Calculated properties

Compound & Symmetry & Theory & Remark & Largest atom-resolved magnetic moment [Bohr magnetons] & Saturation magnetisation μ_0M_s [T] & Magnitude of the spin polarization at the Fermi level [%] & Energy gain of the FM state over the most stable alternative spin configuration [meV per magnetic atom] \\
\hline
TiNb4C4 & I4/m & r²SCAN & the magnetic order is undecided & 0.15 & 0.00 & 0.00 & -2 \\